Formula & Symmetry & Case & Theory & Remark & Result \\
\hline
m-WO3(001)-supported W_3 cluster (bare support) & - & minimum-energy piled-up or vertical arrangement & r²SCAN+rVV10 & may include a change of the surface itself; an atom lies within the surface & shortest W-W bond length in the cluster 2.40 Å; minimum distance to surface O atoms 1.88 Å; overall charge state of the cluster from Bader charge analysis 3.41 e; ms of the cluster (Hirshfeld, net) 0.8 μB; E_adh (vs. isolated cluster at its as-adsorbed geometry, positive if bound) 10.99 eV \\
oxygen-deficient tetragonal Hf0.5Zr0.5O2 (P42/nmc), 1.56% of O sites vacant with no charge compensation & - & in-plane cell vectors of the polar phase's (001) plane scaled by 0% biaxial strain, own orientation of lowest energy, one special quasi-random Hf16Zr16O63 cell & HSE06 on r²SCAN+rVV10 geometries & not checked against measurements & calculated bandgap (counting any defect levels) 2.30 eV \\
4H-SiC(0001), with one OH on each top Si atom & - & F atom (in F5W; bonded to W) of the adsorbed product of the step O-H* + WF6 → O-WF5* + HF, coverage 1.02 per nm² & HSE06 ΔSCF on r²SCAN+rVV10 geometries & its lab check passed, but had no case like this; an idealized termination; the product may have lower forms; less sure, as electrons probably drifted into a level that the hole pulls down & F 1s BE (vs. E_vac of the adsorbate-free surface, one-point calibration to experiment) 690.11 eV \\
monoclinic ZrO2 & No. 14 & Cr incorporated on the Zr sublattice (Cr_Zr), charge -1, spin 3/2, about C1 symmetry, nucleus: O with 3 Zr at 2.08 to 2.14 Å, 2.79 Å from the atom with the most spin & DD-PBE0 on HSE06 geometries & - & isotropic part of the ¹⁷O hyperfine tensor -2.94 MHz; axial component of the ¹⁷O hyperfine tensor, (A∥ − A_iso)/2 -0.99 MHz; nuclear quadrupole coupling constant of ¹⁷O 1.94 MHz; integrated spin magnetization in the atom's Voronoi volume 0.014 electrons \\
amorphous indium gallium zinc oxide with an atomic ratio of In:Ga:Zn = 5:1:6 & - & H atom (of a hydroxyl; nearest O at 0.974 and 2.00 Å; its O has Ga at 1.96 Å (which has 5 O), In at 2.18 Å (6 O), Zn at 2.33 Å (5 O)) at interstitial H (charge -1; as a hydroxyl; nearest metals Zn at 2.4 Å, Zn at 2.4 Å, Zn at 2.4 Å, Ga at 2.6 Å and In at 2.7 Å) & r²SCAN & such values missed their lab check, which had only other elements; a learned potential made the glass; it may ionize in a larger cell; metals trap two of the electrons, and in HSE06 such forms are almost never as stable as charge +1; includes a lasting rearrangement of the glass & nuclear quadrupole coupling constant C_Q of ²H 0.263 MHz; electric-field-gradient (EFG) asymmetry η 0.04 \\
an extra Br atom in amorphous TaN & - & mean over cells, no tunneling & r²SCAN + harmonic transition-state theory & not checked against measurements; a saddle's energy may be too low, if the glass itself settled; a site's energy may be too low, if the glass itself settled; a most stable site has a host atom moved to another place, and a lower one may have been missed; mostly host atoms move at a saddle, so the prefactor is poor; a cell of the glass isn't fully settled; the settled glass's own saddles weren't calculated, which makes the barrier unsure; for H in metallic glasses such barriers are mostly above the measured ones; a learned potential made the glass; may be off by several orders of magnitude & base-10 logarithm of the diffusivity in m²/s at 25 °C -96.4; base-10 logarithm of the diffusivity in m²/s at 100 °C -78.5; base-10 logarithm of the diffusivity in m²/s at 400 °C -46.8 \\
oxidative attack of aqueous H2O2 on the Si–C bond of the Si(OH)F2-CH3 cluster used to model a low-κ organosilicate & - & 3 more waters included explicitly, 1 mol dm⁻³ etchant, oxidation proceeds stepwise & ωB97M-V/SMD//B3LYP-D4 & this method missed its lab check; probably too high, as this functional overestimates saddles with a long O-O bond & gas-phase ΔEel part of the activation Gibbs energy at 25 °C 67.3 kJ mol⁻¹; continuum solvation component of the Gibbs free energy barrier at 25 °C 27.0 kJ mol⁻¹; zero-point energy contribution to the Gibbs free energy of activation at 25 °C 1.5 kJ mol⁻¹; thermal correction to ΔH‡ at 25 °C (ZPE not included) -0.6 kJ mol⁻¹; entropic contribution (−TΔS‡) to the Gibbs free energy of activation at 25 °C 51.7 kJ mol⁻¹ \\
AlMe2Cp(a) → AlMeCp(a) + CH3(a) over Al/Co-terminated CoAl (110) & - & - & harmonic transition-state theory on optB88-vdW//rev-vdW-DF2 & the same calculation in rev-vdW-DF2 missed its lab check on barriers; an adsorbate's ring lies on the surface, and has nearly left its metal; no saddle, as the path falls straight to the products & log₁₀ of the forward rate constant kf (s⁻¹) at 200 °C 13.0; log₁₀ of the forward rate constant kf (s⁻¹) at 300 °C 13.1; log₁₀ of the forward rate constant kf (s⁻¹) at 400 °C 13.1; log10 of the reverse rate constant in s⁻¹ at 300 °C, per site at unit coverages 0.8 \\
isolated Mn(ads) at step B (triangular microfacet) of Pd(111) & - & - & RPBE & the same calculation in r2SCAN+rVV10 missed its lab check on barriers; the slab's magnetism may be an artefact & upper-terrace diffusion barrier (hopping) 0.108 eV; hopping activation energy along the base of the step 0.269 eV; step-descent barrier by hopping, from the upper step edge 0.580 eV; ES barrier for descent by hopping, E_saddle(step) − E_saddle(terrace) 0.527 eV; step-down diffusion barrier via atomic exchange, relative to the upper-edge site 0.180 eV; Ehrlich–Schwöbel barrier via atomic exchange (saddle-point energy at the step minus that on the terrace) 0.127 eV \\
amorphous indium gallium zinc oxide with an atomic ratio of In:Ga:Zn = 3:1:2 & - & Ga atom (bonded to 4 O; 3.85 Å from the defect) at an O vacancy (charge +2; the missing O was bonded to 3 In; nearest metals In at 2.5 Å, In at 2.6 Å, In at 3.0 Å, Zn at 3.2 Å and Zn at 3.4 Å) & LAK on r²SCAN geometries & such values missed their lab check; a learned potential made the glass & ⁷¹Ga QCC (C_Q) -9.2 MHz \\
wurtzite AlN & - & Hf–Zr defect pair (Hf_Al–Zr_Al), charge -1, spin 1/2, about Cs symmetry, nucleus: Zr with 5 N at 2.11 to 2.67 Å, part of the defect and with the most spin & DD-PBE0 on HSE06 geometries & - & integrated spin magnetization in the atom's Voronoi volume 0.303 electrons \\
amorphous indium gallium zinc oxide with an atomic ratio of In:Ga:Zn = 1:4:1 & - & O atom (bonded to 1 In and 2 Ga; 3.57 Å from the defect) at interstitial H (charge +1; as a hydroxyl; nearest metals Ga at 2.4 Å, In at 2.7 Å, Ga at 3.0 Å, Zn at 3.1 Å and Ga at 3.4 Å) & r²SCAN & such values missed their lab check; a learned potential made the glass & nuclear quadrupole coupling constant C_Q of ¹⁷O 6.21 MHz; electric-field-gradient (EFG) asymmetry η 0.47 \\
H/Si(111) (H-capped everywhere but the reacting site) & - & band of the Si-H stretch of SiH bonded to two Cl and Si (one mode per cell) at the reacting site after the step SiHCl3(g) → SiHCl2* + Cl* (at two neighbouring top atoms (bare Si and bare Si)), A_cell = 1.2 nm² & rev-vdW-DF2 & not checked against measurements; the product may have lower forms & infrared intensity per cell for polarization perpendicular to the surface 1.5 km/mol \\
glassy Hf2Si2O5N2 & - & reaction Si-O + NH3 → Si-NH2 + H-O of one molecule with one Si-O bond, for one 1.6 Å bond taken as typical, between an attacked Si with 2 O and 2 N nearest neighbours and a leaving O with 1 Si and 2 Hf at 94° and 154° to the bond & rev-vdW-DF2 on r²SCAN+rVV10 geometries & barely checked against measurements; a learned potential made the glass; other bonds change too; probably about 0.2 eV too low, to judge by coupled cluster on molecules; the search is unsure in glasses with a metal; the highest of 3 saddles; includes the molecule's move from another atom, where it may react more easily; a higher saddle may lie on the way & barrier to reaction from the molecule's energetically most favourable state beside the bond 1.97 eV \\
NbN & No. 225 & one-dimensional strain normal to (100), laterally clamped & RPBE & in r2SCAN the structure is unstable, or nearly so, even before it's strained & true stress at 1.2% elongation 6.89 GPa; true stress at 3% elongation 14.9 GPa; true stress at 6% elongation 23.7 GPa; true stress at 9% elongation 28.0 GPa; true stress at 12% elongation 29.9 GPa; true stress at 13.5% elongation 30.1 GPa \\
bare Cu(111) slab & - & Ta atom (in Cl4Ta; bonded to 4 Cl, and to 4 Cu of the surface) of the adsorbed product of the step TaCl5 → TaCl4* + Cl*, adsorbed at a surface density of 1.14 × 10¹⁴ per cm² & r²SCAN ΔSCF on r²SCAN+rVV10 geometries & its lab check passed, but had no case like this; its calibration, in a metal, may not carry over; the product may have lower forms; less sure for a transition metal in a compound & binding energy of the Ta 4f7/2 photoemission line (zero at the Fermi level, calibrated using one measured line) 24.39 eV \\
anion-substituted WZ AlN ([P] = 4.17% of anions) & - & stress: 0, cell: Al48P2N46, polarization switching: homogeneous, path: via layered hexagonal & HSE06 on r²SCAN+rVV10 geometries & not checked against measurements & polarization reversal barrier 291.1 meV per formula unit \\
isolated Sb(ads) at step B (triangular microfacet) of Ir(111) & - & - & GGA-PBEsol & the same calculation in r2SCAN+rVV10 missed its lab check on barriers & upper-terrace diffusion barrier (hopping) 0.310 eV; hopping activation energy along the base of the step 0.689 eV; step-descent barrier by hopping, from the upper step edge 0.623 eV; ES barrier for descent by hopping, E_saddle(step) − E_saddle(terrace) 0.115 eV \\
Ga-Zn-O in the amorphous phase (Ga:Zn at. ratio 2:1) & - & O atom (bonded to 3 Ga and 1 Zn; 3.36 Å from the defect) at interstitial H (charge -1; as H on metal; nearest metals Ga at 1.6 Å, Zn at 1.8 Å, Ga at 3.0 Å, Ga at 3.1 Å and Ga at 3.2 Å) & LAK on r²SCAN geometries & such values missed their lab check; a learned potential made the glass; usually not the lowest form at this charge; includes a lasting rearrangement of the glass & nuclear quadrupole coupling constant C_Q of ¹⁷O -3.01 MHz \\
α-phase Al2O3(0001) surface after hydroxylation, with an areal density of bridging OH of 15.3 nm⁻² & - & reaction O-H* + Cu(hfac)2 → O-Cu(hfac)* + Hhfac (first ligand exchange), lateral cell area of 1.37 nm² & ωB97M-V//r²SCAN+rVV10 & r2SCAN+rVV10 missed its lab check on barriers & overall energy barrier including desorption (largest rise from any state to a later one) 2.38 eV \\
bare anatase TiO2(001) & - & etch step COF2(g) → COF (on 1 O and 1 Ti) + F (on 1 Ti) (COF2 breaking its C-F bond), A = 1.28 nm² per surface cell & rev-vdW-DF2//r²SCAN+rVV10 & not checked against measurements; the adsorbed state is a chemically bound adduct; the path starts from an adduct; the surface is metastable, as it has a lower form & E_ads of the reactant prior to reaction (more negative = stronger binding) -2.17 eV \\
amorphous In-Ga oxide (In:Ga = 1:2) & - & O atom (bonded to 2 In and 1 Ga; to 3 In and 1 Ga without the defect; 3.96 Å from the defect) at an O vacancy holding one H (charge -1; as H on metal; the missing O was bonded to 1 In and 2 Ga; nearest metals Ga at 1.5 Å, In at 1.6 Å, Ga at 2.3 Å, Ga at 3.3 Å and In at 3.4 Å) & HSE06 on r²SCAN geometries & such values missed their lab check; a learned potential made the glass; metals trap two of the electrons, and in HSE06 such forms are almost never as stable as charge +1; the sign means little, as η is near 1 & nuclear quadrupole coupling constant C_Q of ¹⁷O 3.65 MHz \\
ZnTe & No. 216 & H incorporated on the Te sublattice (H_Te), relaxed off-site H, interstitial–vacancy-like configuration, defect charge +1, excluding scattering by free electrons and holes & HSE06 (partly with r²SCAN force constants) + T-matrix and Boltzmann transport & the same calculation in r2SCAN missed its lab check on dopants that give free carriers; the defect's scattering is probably a little low & lattice heat conductivity for 1 × 10¹⁷ defects per cubic centimetre at 300 K 17.9 W/(m·K); phonon heat conductivity for 1 × 10¹⁸ defects per cubic centimetre at 300 K 17.5 W/(m·K); lattice thermal conductivity (LTC) with 1 × 10^19 defects/cm^3 at T = 300 K 14.4 W/(m·K); kph (300 K, defect conc. 1e20 cm⁻³) 7.00 W/(m·K); kL (300 K, defect conc. 1e21 cm⁻³) 2.30 W/(m·K) \\
WC & No. 187 & Ir incorporated on the C sublattice (Ir_C) & optB86b-vdW on r²SCAN geometries & not checked against measurements & defect formation energy of dissolved Ir, carbon chemical potential from diamond, Ir from its bulk 7.98 eV \\
reaction Rh(CH2CHCH2)(CO)2* → Rh(CH2CHCH2)(CO)* + CO* on Si-terminated MnP-type RhSi(011) (axes b < a < c) precovered with 3.8 CH2CHCH2 per nm² & - & lateral cell area: 1.58 nm² & harmonic transition-state theory on RPBE//rev-vdW-DF2 & the layer has a lower arrangement that the search missed; the layer rearranges into a higher form than its reference, and a lower one may exist; any barrier to entering the layer is left out; may be too fast, as any rise to the separated fragments isn't counted & common logarithm of the reaction probability per surface collision from the gas phase at 300 °C, layer blocking not included -19.7 \\
amorphous indium gallium zinc oxide with an atomic ratio of In:Ga:Zn = 1:2:1 & - & O atom (bonded to 2 In and 1 Ga; 3.72 Å from the defect) at an O vacancy holding two H (charge +2; as one H on metal and a hydroxyl; the missing O was bonded to 2 In, 1 Ga and 1 Zn; nearest metals Zn at 2.0 Å, In at 2.2 Å, In at 2.3 Å, Ga at 2.5 Å and In at 3.4 Å) & HSE06 on r²SCAN geometries & such values missed their lab check; a learned potential made the glass & nuclear quadrupole coupling constant C_Q of ¹⁷O 5.55 MHz \\
F on O's site in amorphous Ga-Zn oxide (Ga:Zn = 1:5) & - & at an O site originally bonded to Ga at 1.82 Å, Ga at 1.84 Å, Zn at 1.98 Å & DD-PBE0 & a learned potential made the glass; not checked against measurements; one site in one model & Fermi level, counted upwards from the conduction band minimum, at which the ion takes two electrons and parts into a neutral O vacancy and a distant ion (charge +1) -0.09 eV \\
H2O* → OH* + H* on Cp-precovered Mo(321) (2.4 Cp/nm²) & - & lateral cell area: 1.67 nm² & rev-vdW-DF2 & this method missed its lab check on clean surfaces' barriers; the layer has a lower arrangement that the search missed; the clean surface's cell may differ in width & transition-state destabilisation relative to the clean surface, both energies referenced to the gas (positive = less stable) 0.26 eV \\
ligand-exchange pathway from HfI4 + SiCl4 to HfClI3 + SiCl3I in the gas phase & - & - & CCSD(T)//ωB97X-D3(BJ) & not checked against measurements & 298 K reaction enthalpy 8.4 kJ mol⁻¹ \\
an extra Co atom in amorphous Ge2As3Se5 & - & charge 0, mean over cells' lowest sites & PBEsol on r²SCAN geometries & not checked against measurements; a learned potential made the glass; the guest binds to a flaw of the glass in some cells; the glass settled further in some cells & incorporation energy with respect to bulk Co 0.25 eV; solution energy relative to a free cobalt atom -5.57 eV \\
wurtzite ZnO & - & Ir incorporated on the Zn sublattice (Ir_Zn), spin-polarized, total moment 2 μB at charge state +1 and 3 μB at charge state 0 & r²SCAN & one charge would lose its carrier to a band; one vibration describes it poorly; from an extrapolated curve; such values missed their lab check & HR factor, q = 0, starting at the q = +1 geometry 58 \\
reaction Ni(CH2CHCH2)(Cp)* → Ni(CH2CHCH2)* + (Cp)* on Ni-terminated δ-Ni2Si(100) (axes b < a < c) precovered with 5.7 CH3 per nm² & - & lateral cell area: 1.05 nm² & rev-vdW-DF2 & this method missed its lab check on clean surfaces' barriers; the layer rearranges into a higher form than its reference, and a lower one may exist; no saddle, and the path may rise further & maximum energy along the proposed reaction path, relative to the adsorbed reactant 0.73 eV \\